First-principles data

Task: estimate the r2SCAN result for diffusion of interstitial Re in V₂AlC [P6₃/mmc].
Answer: magnetic moment of Re (in the lowest state) 0 μB, relaxation volume (in the lowest state) 17.8 Å³, shortest Re-Al distance (in the lowest state) 2.29 Å and shortest Re-V distance (in the lowest state) 2.49 Å

Task: estimate the r2SCAN result for Re migration by the interstitial mechanism in WSi2 [I4/mmm].
Answer: magnetic moment of Re (at the transition state) 0 μB, relaxation volume (at the transition state) 31.9 Å³, shortest Re-Si distance (at the transition state) 2.15 Å and shortest Re-W distance (at the transition state) 2.40 Å

Q: What does r2SCAN give for substitutional Re on the Ti site at the maximum of the generalized stacking fault energy (GSFE) curve for 1/3[1̄21̄0] slip on the (101̄0) plane in Ti [P6₃/mmc] (remark: this method probably overstates the magnetism)?
A: The magnetic moment of Re (on the site nearest the fault plane) is 0.03 μB and the magnetic moment of Re (far from the fault) is 0.00 μB.